With r2SCAN, we obtain for the F(i)–B(Ga) complex in wurtzite gallium(III) nitride in P63mc (charge -1, C3v symmetry, local vibrational mode: the 6th highest of 7, 2-fold degenerate, in a phonon gap) (remark: its lab check passed, but had no case like this) an isotopic shift Δν in the harmonic approximation (¹⁰B relative to ¹¹B at the B atom of the defect) of 3.9 cm^-1. With DD-r2SCAN, we obtain for N(O) in alpha-aluminium oxide (net spin moment: 0 μB for charge +1, 1 μB for charge 0) (remark: the spin is unsure; a lower electronic state was found; one vibration describes it poorly; from an extrapolated curve; such barriers missed their lab check, and real ones can be far lower) an E_b,n (classical, CC diagram, q = +1 before capture) of 0.47 eV. Calculations on the band of the O-H stretch of weakly hydrogen-bonded OH bonded to Si (the higher in wavenumber of 2 such; 2 modes per cell) at the reacting site before the step O-SiMe3* + BCl3 → O-BCl2* + SiMe3Cl (earlier: SiMe3(NMe2) binds at O-H and loses NMe2 as HNMe2) on α-cristobalite SiO2(101) slab bearing 4.9 single silanols (≡Si-OH) per square nanometer of surface (slab model with a cell area of 1.6 nm²) with r2SCAN+rVV10 (remark: such values missed their lab check in r2SCAN+rVV10) yield an intensity-weighted centroid of the harmonic frequencies of 3751 cm^-1 and an ω_harm (D in place of H) of 2732 cm^-1. Calculations on the removal of one surface atom as WF5(g) on W(110) with 10.6 × 10¹⁴ F atoms/cm² adsorbed onto its 0.5 ML (2×1) phase of threefold-hollow O (in-plane supercell area: 1.13 nm2) with RPBE//r2SCAN+rVV10 (remark: not checked against measurements; a rebuilt layer, which a real surface needn't reach; an upper bound) yield an E_removal (easiest site found, any ligands from the surface) of 1.04 eV. Calculations on an O atom (of a hydroxyl; neighbours In at 2.09 Å (which has 6 O), Ga at 2.15 Å (5 O), In at 2.29 Å (6 O); H at 0.978 Å; 0.98 Å from the defect) at interstitial H (charge +1; as a hydroxyl; nearest metals Ga at 2.5 Å, In at 2.6 Å, Ga at 2.7 Å, In at 2.9 Å and Ga at 2.9 Å) in amorphous 2:3:1 indium-gallium-zinc oxide with LAK ΔSCF on r2SCAN geometries (remark: a learned potential made the glass; without the cell's charged background, about 0.2 eV higher per unit of positive charge) yield a ΔBE(O 1s) relative to the O mean in the defect-free film of 1.61 eV. With r2SCAN on r2SCAN+rVV10 geometries, we obtain for a Si atom (in C6H14NSi; bonded to N, and to 4 Ta of the surface) of reacted SiH3(NiPr2) (split into C6H14NSi (on Ta) and 3 × H (on Ta)) on clean (110) surface of tantalum (adsorbate coverage of 0.81 per nm²) (remark: other products may be lower) an atoms-in-molecules (AIM) charge on Si in the ground state of 0.20 e, a final-state Bader charge of Si, including the core-hole charge of -0.22 e and a number of electrons gained by the adsorbate on core-hole formation from Bader analysis, which overestimates the charge transfer of 1.28. Calculations on a two-dimensional SnSe monolayer with the SnS-type lattice (at -1% biaxial strain, in a form that is relaxed from a start with the two planes slid opposite ways, and the metals close together between the chalcogens, on the polar form's lattice) with LDA (remark: not checked against measurements; it has no polar well) yield an energy referenced to the polar state of 334.88 meV per 4-atom cell. With HSE06, we obtain for Ru(Ti) in tetragonal strontium titanium oxide (charge +2, spin 1, about C1 symmetry, nucleus: O with 1 Ti at 1.96 Å, 1 Ru at 1.97 Å and 2 Sr at 2.72 to 2.76 Å, 1.97 Å from the atom with the most spin) (remark: some of the distortion may be the host's own) a spin-up minus spin-down p occupation in the atom's PAW sphere of 0.062 electrons.